First-principles data

## CH2CH2I on Mo(110) with 10.7 preadsorbed CO per nm², 1.12 nm² of surface per periodic cell
rev-vdW-DF2 results
shortest interfacial C–Mo bond, adsorbate C to surface Mo: 2.28 Å
shortest interfacial I–Mo bond, adsorbate I to surface Mo: 2.78 Å
length of the longest C-H bond within the adsorbed species: 1.11 Å
C–C bond length in the adsorbate: 1.50 Å
C–I bond length in the adsorbate: 2.23 Å